Crystal, Case, Functional, Remark, Result
OH-terminated amorphous SiO2 (4.1 OH nm⁻²), "C atom (in C2H6NSi; bonded to 3 H and N) of the adsorbed product of the step O-SiH(NMe2)2* → O-SiH(NMeCH2)* + HNMe2 (earlier: SiH(NMe2)3 binds at O-H and loses NMe2 as HNMe2), coverage 0.69 per nm²", HSE06 ΔSCF on r2SCAN+rVV10 geometries, "not checked against measurements; one small patch, and a learned potential made the glass; the surface is metastable, as it has a lower form; the product may have lower forms", "E_B(C 1s) − E_B(C 1s, C bonded to 3 H and N in gas-phase SiH(NMe2)3) 0.29 eV"
Ru(0001)-(1×1)-H with H in all fcc hollows, "C atom (in C6H19N2Si, which has no bond to the surface; bonded to 3 H and Si; C-Si 1.84 Å) of reacted SiMe2(NMe2)2 (turned into C6H19N2Si (with H from the slab, with no bond to the surface)), coverage 0.99 per nm²", r2SCAN ΔSCF on r2SCAN+rVV10 geometries, "not checked against measurements; other products may be lower; the hole is probably overscreened in this small cell; a charge-transfer final state, so the main line may lie higher", "binding-energy shift ΔE_B of the C 1s level from that of C bound to 3 H and Si in gaseous (CH3)2Si[N(CH3)2]2 after addition of the adsorbate-free surface's work function φ 1.08 eV; final-state (screening) part of the C 1s shift (relative to C bonded to 3 H and Si in gaseous SiMe2(NMe2)2, after adding the adsorbate-free surface's work function) -1.38 eV"